First-principles data

At the r2SCAN+rVV10 level, one Ag adatom on freestanding monolayer h-BN with a ring vacancy of six atoms whose 6 edge atoms each bear one H (at its adsorption site) shows a net atomic charge of Ag from Bader analysis of 0.04 e, an atomic moment of silver by Hirshfeld analysis of 0.77 μ_B, a total magnetization of 1 μ_B and a r_min(Ag–B) of 2.64 angstrom. According to r2SCAN, Agᵢ diffusion in tantalum hemicarbide (Ta₂C) [#164] has a silver Bader net charge in the minimum-energy state of -1.45 e, a magnetic moment of the silver atom in the minimum-energy configuration of 0.0 μ_B, a relaxation volume in the lowest-energy state of 24.2 Å³, a closest Ag-Ta contact in the lowest-energy structure of 2.43 angstrom and a closest Ag-C contact in the lowest-energy structure of 2.55 angstrom.